First-principles data

1. In3GaBN5 in R3m: HSE06 calculated smallest direct gap 1.085 eV
2. RuCo5Cu2 in Immm, +3% shear strain between [001] and [100]: r2SCAN net magnetic moment 1.35 μB/atom
3. CaK2Se2 in P-3m1: r2SCAN volume 31.6 Å³/atom
4. Sn3SeTe2 in P-3m1: PBEsol (remark: without LO-TO splitting) highest zone-center phonon frequency 142 cm-1
5. Ta2Se5 in Pmmn: optB88-vdW calculated smallest direct gap 0.849 eV
6. SrScAgTe3 in P21/m: PBE0 calculated band gap 1.74 eV
7. ZrTiV3Co in R3m: HSE06 formation energy -0.03 eV/atom
8. Pb3Si4C5 in P3m1: r2SCAN formation energy 1.01 eV/atom
9. FePt8 in I4/mmm: SevenNet-l3i5 (machine-learned potential) (remark: without LO-TO splitting) highest zone-center phonon frequency 167 cm-1
10. GeTa2Se4 in C2/m: PET-OMat-S (machine-learned potential) shear modulus (Hill average) 38.74 GPa, Young's modulus (Hill average) 97.11 GPa, Poisson's ratio (Hill average) 0.253, longitudinal speed of sound in a polycrystal 3.794 km/s, transverse speed of sound in a polycrystal 2.180 km/s, elastic Debye temperature 257.9 K
11. UCo2Ni2Pb in Imm2: PBEsol density 13.38 g/cm³, mean distance to the nearest neighbour 2.574 Å, lattice constant a 4.844 Å, lattice constant b 4.992 Å, lattice constant c 6.985 Å, mean distance from the Pb site to its 16 nearest neighbours 2.919 Å
12. Y3Ni2MnAl3 in P-62m, -2.25% biaxial strain in the (0001) plane: PBEsol+DMFT largest lasting moment of a d shell in the paramagnet 2.684 μB, largest instantaneous moment of a d shell 3.029 μB